| crystal | space group | system | theory | remark | result |
|---|---|---|---|---|---|
| InAuO | Cmme | at 6 GPa | PBE | - | mean density of states in a window of roughly ±0.2 eV centred on EF 0.103 states/eV per atom |
| monoclinic MnSSe | P2/m | - | TPSS | - | mean density of states in a window of roughly ±0.2 eV centred on EF 0.414 states/eV per atom; spin polarization ratio near the Fermi energy -21.72 %; maximum spin magnetic moment on a single atom 2.826 Bohr magnetons |
| rhombohedral ordered CuS₀.₆Se₀.₄ | R3m | - | LDA | - | mean density of states in a window of roughly ±0.2 eV centred on EF 0.767 states/eV per atom |
| wurtzite BiIn | - | - | PBEsol | doubtful | mean density of states in a window of roughly ±0.2 eV centred on EF 0.061 states/eV per atom |
| tetragonal Al₂NiRu | P4/mmm | +1.6% biaxial strain in the (001) plane, other dimensions held | PBEsol | - | mean density of states in a window of roughly ±0.2 eV centred on EF 0.352 states/eV per atom; average electron speed at the Fermi level 5.261 10⁵ m/s; strain energy Es 8.496 meV atom⁻¹; mean in-plane stress (negative in compression) 6.503 GPa |
| orthorhombic LaPt₄Si₄Y | Cmmm | -0.5% uniaxial strain along [100] | PBEsol | - | mean density of states in a window of roughly ±0.2 eV centred on EF 0.364 states/eV per atom; strain energy Es 0.136 meV atom⁻¹; longitudinal stress in uniaxial tension (+) or compression (−) -0.347 GPa |
| Hf2TaS5Se | Cm | +3% biaxial strain in the (001) plane | PBE | - | mean density of states in a window of roughly ±0.2 eV centred on EF 0.312 states/eV per atom |
| SbGaB2N4 | Amm2 | on the lattice of AlGaB2N4 | PBEsol | - | mean density of states in a window of roughly ±0.2 eV centred on EF 0.155 states/eV per atom |
| hexagonal La₃Pt | P6₃/mmc | - | PBEsol | doubtful | mean density of states in a window of roughly ±0.2 eV centred on EF 1.349 states/eV per atom |
| Zr3CN2 | Immm | +2.4% shear strain between [001] and [010] | PBEsol | - | mean density of states in a window of roughly ±0.2 eV centred on EF 0.284 states/eV per atom; strain energy Es 3.285 meV atom⁻¹; shear stress 3.598 GPa |
| bcc Bi | - | - | WC | - | mean density of states in a window of roughly ±0.2 eV centred on EF 0.644 states/eV per atom; average electron speed at the Fermi level 13.72 10⁵ m/s |
| GaBP2 | P-3m1 | - | r²SCAN+SOC | - | mean density of states in a window of roughly ±0.2 eV centred on EF 0.282 states/eV per atom |